Calculated properties

| compound | symmetry | system | expt. | theory | remark | result |
|---|---|---|---|---|---|---|
| AlB3P2As2 | No. 35 | - | - | r2SCAN-L | - | me* 0.48 m_0 |
| RbCd4P2Bi | No. 166 | - | - | HSEsol+SOC | - | computed band gap 0.00 eV |
| NiSrSeO6 | No. 149 | in the unit cell of SrNiTeO6 | - | PBEsol | doubtful | static dielectric constant 12.9 |
| RhMoTiTa | No. 99 | - | - | PBEsol | - | room-temperature resistivity 19.9 micro-ohm cm |
| CoFeNbSi | No. 216 | - | - | r2SCAN | without LO-TO splitting | highest optical phonon frequency at Γ 298 1/cm |
| ordered Rb0.5Na0.5SnCl3 | No. 146 | in the unit cell of KNaSn2Cl6 | - | B3PW91 | - | computed lowest direct bandgap 4.365 eV |
| ordered LaYP0.5Sb0.5Bi | No. 10 | +2.4% isotropic strain within the (100) plane | - | HSE06 | - | density of states within about 0.2 eV of the Fermi energy 0.092 states/eV per atom; strain energy Es 10.75 meV/atom; average in-plane normal stress (+ tensile, − compressive) 2.241 GPa |
| L12 Fe3Pt | Pm-3m | +2.4% biaxial strain in the (110) plane, other dimensions held | unstrained Fe3Pt (Cu3Au (L1_2) type, ordered, Pm-3m): saturation moment per atom 2.2 μB (extrapolated to 0 K, magnetization) | r2SCAN+rVV10 | - | net spin moment 2.37 μ_B/atom |
| ordered NaSn0.5Ge0.5I3 | No. 146 | - | - | r2SCAN | - | mean clamped-ion dielectric constant 4.712; directionally averaged long-wavelength refractive index 2.171 |
| Sc4Ir2Pt | R-3m | - | - | r2SCAN | - | room-temperature resistivity 15.7 micro-ohm cm |
| ordered CdSn0.5Si0.5N2 | No. 82 | - | - | PBEsol | without LO-TO splitting | highest optical phonon frequency at Γ 788 1/cm |
| ordered Fr3TeSe0.5S0.5 | No. 143 | - | - | optB86b-vdW | doubtful: it includes the strain energy of another functional's geometry | heat of formation -1.01 eV atom⁻¹ |
| CoSnGe | No. 216 | - | - | SOGGA | - | computed band gap 0.00 eV |
| ZnCu2Sc3 | No. 123 | uniaxial strain ε = +1% along [110] | - | LDA | - | minimum optical phonon frequency ω_min at the Γ point (imaginary modes negative) 100.3 1/cm |
| In4Co | No. 221 | - | - | SOGGA | - | density of states within about 0.2 eV of the Fermi energy 0.444 states/eV per atom |
| PdPtSe4 | No. 14 | +1.5% isotropic strain within the (001) plane | - | mBEEF | - | computed lowest direct bandgap 0.923 eV |
| Be2Zn2S3Te | Amm2 | at 4 GPa | - | HSE06 | - | computed lowest direct bandgap 2.644 eV |
| PtPd2Tl | C2/m | - | - | r2SCAN+rVV10+SOC | - | computed band gap 0.00 eV |
| Bi2SnPbK2 | No. 156 | - | - | PET-MAD-S 1.6 (machine-learned potential) | without LO-TO splitting | highest optical phonon frequency at Γ 138 1/cm |
| AuRb2Cs2I2Cl | No. 10 | - | - | SevenNet-l3i5+D3(BJ) (machine-learned potential) | - | bulk modulus K 12 GPa |
| Ga2Se2Te | No. 109 | - | - | r2SCAN+SOC | - | computed lowest direct bandgap 1.986 eV |
| Ti2Pt3 | C2/m | - | - | EAM (force field) | - | arithmetic mean of the Voigt and Reuss shear moduli 39.31 GPa; Hill-averaged Young's modulus 110.4 GPa; ν (Hill average) 0.404; polycrystalline longitudinal elastic wave velocity vl 4.129 km s⁻¹; transverse wave speed cT in a polycrystalline solid 1.657 km s⁻¹; Debye temperature (elastic) 222.7 K |
| Al4FeMn3 | No. 123 | -1.5% isotropic strain within the (110) plane | - | r2SCAN | doubtful: it relaxed to a cell whose proportions differ from the given one's by over 8%; without LO-TO splitting | highest optical phonon frequency at Γ 376 1/cm |
| Al2GaPAs2 | No. 119 | [001] axis strained by +2%, remaining dimensions unchanged | - | PET-MAD-S 1.6 (machine-learned potential) | - | strain energy Es 2.907 meV/atom; stress along the uniaxial loading direction (positive for tension) 2.104 GPa |